Calculated properties

Within PET-OMAD-S+D3(BJ) (machine-learned potential), a 2D slab of zirconium nitride bromide (in-plane strain: -1%, biaxial) is found to have an energy relative to the unstrained cell of 2.819 meV/atom and a mean in-plane stress, positive in tension of -2.491 N/m.

Within RPBE, trigonal ordered Cd0.75Mg0.25S0.5Se0.5 [P3m1, trigonal] is found to have an electron effective mass of 0.14 m_e.

TiC [P63/mmc] (+1% biaxial strain in the (10-10) plane) was studied in PBEsol, where its density of states within about 0.2 eV of the Fermi level equals 0.121 states/eV per atom, its energy relative to the unstrained cell equals 2.267 meV/atom and its mean in-plane stress, positive in tension equals 3.048 GPa.

Within LAK, trigonal HfSiC2 [P3m1, trigonal] is found to have a hole mass (harmonic mean over directions) of 1.036 m_e.

tetragonal bismuth antimonate [P-4m2, tetragonal] (under 15 GPa pressure) was studied in PBEsol (remark: doubtful), where its shortest distance from Sb to its first shell of neighbours equals 2.082 Å and its longest distance from Sb to its first shell of neighbours equals 2.082 Å.

AsSb3 [Cm] was studied in PBE (remark: doubtful), where its density of states within about 0.2 eV of the Fermi level equals 0.089 states/eV per atom.

Within PBE, Ti4CN3 [Pmmm] (+3% biaxial strain in the (001) plane) is found to have a density of states within about 0.2 eV of the Fermi level of 0.389 states/eV per atom.

Ge3Si5 [Cm] (+3% uniaxial strain along [100]) was studied in GW (G0W0 from PBE), where its calculated band gap equals 0.77 eV.